Computed values

* PtTe in P42/m, (111) surface: r2SCAN+rVV10 workfunction 4.80 eV
* gadolinium titanate pyrochlore: HSE net magnetization 0.00 μB/atom
* CaZrNi2As2 in P63/mmc, (11-20) surface, no spin: r2SCAN+rVV10 workfunction 3.94 eV
* V₃Si (trivanadium silicide) in P4₂/n, (101) surface: r²SCAN surface formation energy 2.44 J/m2
* SnS (tin(II) sulfide) in Pnma: DD-r2SCANH with spin-orbit coupling DD-r²SCANH Eg(min. direct) − Eg(fundamental) 0.31 eV
* Be₁₅CdSi₁₆As₁₆P₁₆ in P1: r2SCANh V/N 18.0 Å3/atom
* TaNbW₂ in Immm: RPBE RPBE ΔE_ads(*H) -0.86 eV, RPBE ΔE_ads(*N) -1.90 eV
* BaP₈ in P-1: HSE computed direct band gap 1.76 eV, computed E_gap with SO coupling 1.38 eV
* Gd2BiO2 in I4/mmm, (001) surface: r²SCAN (remark: on (001), next to Bi and Gd) r²SCAN co-adsorption energy of adjacent H₂ fragments -0.04 eV
* MnCo5Ga2 in R-3m, (11-20) surface, slab: large: RPBE RPBE ΔE_ads(*H) -0.60 eV, RPBE ΔE_ads(*S) -2.14 eV, RPBE adsorption energy of H relative to that of S 1.55 eV
* Lu₂HgO₄(001) slab in C2/m: G₀W₀@r2SCAN, with the vacuum from r2SCAN G0W0 ionization potential 7.72 eV, depth of the G0W0 quasiparticle conduction band edge below the vacuum level 3.78 eV
* CuAl3As2Se2 in P-4m2, (001) surface: HSE06, as a correction to r2SCAN+rVV10 IP (HSE06) 5.45 eV, electron affinity χ calculated with HSE06 3.43 eV
* Li₂FePd₃ in Cmmm: r²SCAN net magnetization 0.67 μB/atom
* Ga₄As₃N in P-43m: r²SCAN rigidity modulus 52 GPa, Young's modulus E 131 GPa
* RbCdBr₃ (rubidium cadmium bromide) in Pnma, (101) surface: r2SCAN+rVV10 surface formation energy 0.27 J/m2
* TmCoSi in P4/nmm: r²SCAN elongation of the Wulff shape 1, degree of flatness of the equilibrium particle shape 1.867, area fraction of the dominant facet family in the Wulff shape 42 %, weighted surface energy of the Wulff shape 1.35 J/m2, formation energy E_f of 5 nm NPs -0.546 eV atom⁻¹, Wulff shape sphericity Ψ 0.87
* Ba2PtO3 in Immm: r²SCAN net magnetization 0.00 μB/atom
* HfTi₃N₂ in Amm2: r²SCAN V/N 13.1 Å3/atom
* YFe2SiC in Cmcm, (112) surface: r2SCAN+rVV10 surface formation energy 2.00 J/m2
* La₄Ga₃Ge in Pmm2: r²SCAN mass per unit volume 6.24 g/cm³, signed distance to the hull of all other phases (positive above) 15 meV atom⁻¹, E_coh per atom 4.29 eV atom⁻¹, D(EF) 0.62 per eV per atom
* Mg₃TiNi₂(111) slab in Fd-3m: r²SCAN (remark: on (111), next to Ti) activation barrier Ea for CH₄(ads) dissociation calculated with the r2SCAN functional 0.57 eV, energy barrier for dissociating gaseous CH₄ on the surface (r²SCAN) 0.357 eV, CH₄ dissociation TS energy (r2SCAN) 0.36 eV
* alpha-B2O3 in P3121: derived from HSE06, and from the study of self-trapping (r2SCAN+rVV10, with the carrier's self-interaction removed), with any spin-orbit correction computed Eg (incl. any SOC shift) − STH level depth 6.35 eV
* Ti32C24ON8 in Cm, no spin: r²SCAN V/N 9.9 Å3/atom
* Nb₃As(310) slab in Pm-3n: r²SCAN surface formation energy 2.16 J/m2